With r2SCAN, we obtain for Ti2N (No. 162) a density of states within about 0.2 eV of the Fermi level of 0.758 states/eV per atom.
Calculations on the delafossite PdCoO2(11-20) surface (No. 166) (8.4 Å film) with LDA yield a density of states within about 0.2 eV of the Fermi level of 0.609 states/eV per atom, a spin polarisation near the Fermi level of -27.63 % and a largest spin moment on one atom of 1.386 μB.
With PBEsol, we obtain for the (101) surface of W6Mo (I4/mmm) (9.4 Å film) a density of states within about 0.2 eV of the Fermi level of 0.787 states/eV per atom.
Calculations on the (100) surface of MoRh2 (Pnma) (7.1 Å film) with r²SCAN+D3(BJ) yield a density of states within about 0.2 eV of the Fermi level of 1.096 states/eV per atom.
With HSE12, we obtain for the Pd5Sn(010) surface (No. 12) (8.0 Å film) a density of states within about 0.2 eV of the Fermi level of 0.289 states/eV per atom.
Calculations on the (100) surface of HfCoGe (Pnma) (16.0 Å film) with HSE06 yield a density of states within about 0.2 eV of the Fermi level of 0.427 states/eV per atom.
Calculations on the (100) surface of LaRhAgGa2 (P4/nmm) (4.3 Å film) with r2SCAN yield a density of states within about 0.2 eV of the Fermi level of 0.478 states/eV per atom.
With vdW-DF2, we obtain for the Ca3AuIn3Ge2(10-10) surface (No. 189) (6.3 Å film) a density of states within about 0.2 eV of the Fermi level of 0.852 states/eV per atom.
Calculations on the SrIrSi(100) surface (No. 129) (10.2 Å film) with HSE06 (remark: doubtful) yield a density of states within about 0.2 eV of the Fermi level of 0.539 states/eV per atom.
Calculations on La2YSc (No. 160) with BLYP yield a density of states within about 0.2 eV of the Fermi level of 1.557 states/eV per atom and a mean Fermi velocity of 2.152 10⁵ m/s.
With PBEsol, we obtain for the (11-20) surface of MnFe (P-6m2) (4.9 Å film) (remark: doubtful) a density of states within about 0.2 eV of the Fermi level of 1.334 states/eV per atom, a spin polarisation near the Fermi level of -25.73 % and a largest spin moment on one atom of 2.748 μB.
Calculations on a nanosheet of VSiTe (No. 129) (3 layers) with rVV10 yield a density of states within about 0.2 eV of the Fermi level of 0.682 states/eV per atom.